We ran r2SCAN+U on TiNiBi2O6 in R3 and found that its second-order elastic constant C11 is 226 GPa, its second-order elastic constant C12 is 127 GPa, its second-order elastic constant C13 is 54.1 GPa, its second-order elastic constant C33 is 144 GPa, its second-order elastic constant C44 is 48.7 GPa and its second-order elastic constant C14 is 17.7 GPa.